{"formula": "helvine (Be₃Mn₄Si₃O₁₂S)", "xc": "r2SCAN+rVV10", "binding energy per atom relative to free atoms [eV/atom]": 5.99}
{"formula": "monoclinic In₄(P₂S₆)₃", "sg": "#14", "xc": "r²SCAN", "binding energy per atom relative to free atoms [eV/atom]": 3.46}